DFT results

With HSE, we obtain for Cs2KHSe2O8 in C2/m a mean Cs–neighbor distance (9 nearest neighbors) of 3.245 Å and a mean K–neighbor distance (9 nearest neighbors) of 3.042 Å.